Computed values

1. Mg2Si [Fm-3m], Cr substituting for Mg, 1 in 32: HSE06 (remark: doubtful: it includes the strain energy of another functional's geometry) substitution energy 0.91 eV
2. GaAl2BP4 [Amm2], Si substituting for Al, 1 in 8: HSE06 (remark: doubtful: it includes the strain energy of another functional's geometry) substitution energy 1.67 eV